Simulation summary

When the N-H pair (N_O–Hᵢ) in hafnon (HfSiO₄) (charge -1, spin 1/2, about C1 symmetry, nucleus: N with 1 H at 1.03 Å, 1 Si at 1.70 Å and 2 Hf at 2.18 to 2.28 Å, part of the defect, 3.86 Å from the atom with the most spin) is calculated with PBEsol on HSE06 geometries (remark: this charge is never the stable one; not a gapped ground state in this method), the ¹⁴N Fermi contact hyperfine constant is -0.34 MHz, the axial part b of the ¹⁴N hyperfine interaction (A∥ = a_iso + 2b) is 0.05 MHz, the ¹⁴N quadrupole coupling constant e²qQ/h is 2.10 MHz and the N↑ − N↓ in the atom's Voronoi cell is 0.002 electrons.
When a Si-for-N substitution (SiN) in 2H-AlN (charge -1, no free-carrier scattering, averaged over directions) is calculated with PBEsol (partly with r2SCAN force constants) + T-matrix and Boltzmann transport (remark: the same calculation in r2SCAN missed its lab check on dopants that give free carriers; the defect's scattering is probably a little low; the change in the bonds probably reaches beyond the atoms calculated), the lattice thermal conductivity at 300 K for a defect concentration of 1 × 10¹⁷ cm⁻³ is 311 W/(m K), the κ_lat(300 K) at a defect concentration of 1×10¹⁸ cm⁻³ is 302 W/(m K), the phonon thermal conductivity at 300 K and a defect density of 1 × 10¹⁹ cm⁻³ is 245 W/(m K), the phononic thermal conductivity at 300 K with 1 × 10²⁰ defects per cubic centimeter is 123 W/(m K) and the lattice thermal conductivity (LTC) with 1 × 10^21 defects/cm^3 at T = 300 K is 41.4 W/(m K).
When the reaction Nb-O + H2O → Nb-OH + H-O of one molecule with one Nb-O bond in a-Nb₂O₅ (at one 2.05 Å bond picked as typical, with the attacked Nb bonded to 7 O, and the leaving O to 2 Nb at an angle of 110° to the bond) is calculated with r2SCAN on r2SCAN+rVV10 geometries (remark: the same calculation in r2SCAN+rVV10 missed its lab check on reaction energies; a learned potential made the glass; other bonds change too; the search is unsure in glasses with a metal; the attacked bond doesn't fully break), the net reaction energy E_rxn (reference: molecule in vacuum and empty glass matrix, negative values favorable) is -0.09 eV.
We ran harmonic transition-state theory on optB88-vdW//rev-vdW-DF2 on the bond scission of adsorbed Al(CH₃)₃Cl that gives Al(CH₃)₂Cl* and CH₃* on the Al-terminated (110) surface of Al₃Ti (remark: the same calculation in rev-vdW-DF2 missed its lab check on barriers; an adsorbate has partly split) and found that its 300 °C reverse rate constant per site at unit coverages, log10(k/s⁻¹) is 6.2.
We ran scalar-relativistic r2SCAN on the S + Ca system (two neutral atoms in free space) (lowest electronic state found, the interaction energy over the bare nuclei's repulsion) (remark: not checked against measurements) and found that its screening function φ(1.6 Å) is 0.00167, its screening function φ(1.8 Å) is -0.000249 and its screening function φ(2 Å) is -0.00138.
When Pd at a substitutional site (PdTa) in body-centered cubic Ta is calculated with RPBE (remark: the same calculation in PBEsol missed its lab check), the one third of the trace of the isotropic elastic dipole tensor, Tr(P)/3 (positive if the defect expands the lattice) is -4.2 eV.
When dissociative ionization of gas-phase PtCl₃ by electron impact to give PtCl₂⁺ + Cl + 2e⁻ is calculated with ωB97M-V//ωB97X-D3(BJ) (remark: not checked against measurements), the reaction threshold energy from thermochemistry at 0 K is 12.39 eV.
We ran LAK on r2SCAN geometries on an O atom (bonded to 2 Ga and 1 Zn at 1.81 to 1.99 Å) in underdense amorphous InGaZnO₄ of density 4.75 g/cm³ (defect-free, quenched sample 6) (remark: such values missed their lab check; a learned potential made the glass) and found that its NQCC C_Q for ¹⁷O is 4.49 MHz.
We ran r2SCAN+rVV10 on Be-doped wurtzite Zn₀.₆₇Mg₀.₃₃O with Be on 8.33% of cation sites (stress-free, one quasi-random Zn28Mg16Be4O48 cell) and found that its volume per cation site is 22.46 Å^3, its c/a ratio is 1.590 and its ū (cell-averaged internal parameter) is 0.3834.
We ran HSE06 on r2SCAN geometries on an O atom (bonded to 1 In, 1 Ga and 1 Zn; 3.86 Å from the defect) at an O vacancy (charge 0; the missing O was bonded to 4 In; nearest metals In at 1.9 Å, In at 2.2 Å, In at 2.6 Å, In at 2.7 Å and Zn at 3.2 Å) in amorphous In-Ga-Zn oxide (In:Ga:Zn = 2:1:1) (remark: such values missed their lab check; a learned potential made the glass) and found that its NQCC C_Q for ¹⁷O is 4.13 MHz.
We ran HSE06 ΔSCF on r2SCAN+rVV10 geometries on an S atom (in Cl2HHfS; bonded to H and Hf; accepting an H bond from O) of the adsorbed product of the step O-HfCl3* + H2S → O-HfCl2(SH)* + HCl (earlier: HfCl4 binds at O-H and loses Cl as HCl) on (101)-oriented α-cristobalite SiO₂ with a single-silanol surface concentration of 4.9 × 10¹⁴ cm⁻² (coverage 0.61 per nm²) (remark: its lab check passed, but had no case like this; the product may have lower forms) and found that its S 2p3/2 core ionization energy (relative to the vacuum level of the surface with no adsorbate, calibrated using one experimental peak) is 168.00 eV.
We ran rev-vdW-DF2 on CH₃O adsorbed on Co(0001) (0.85 nm² cell) (remark: not checked against measurements) and found that its average formation energy ΔE_form per adsorbed species at 8.2 adsorbates/nm², with gaseous CH₄, H₂O and H₂ as references is 0.62 eV, its average formation energy ΔE_form per adsorbed species at 9.4 adsorbates/nm², with gaseous CH₄, H₂O and H₂ as references is 0.76 eV and its average formation energy ΔE_form per adsorbed species at 10.6 adsorbates/nm², with gaseous CH₄, H₂O and H₂ as references is 0.97 eV.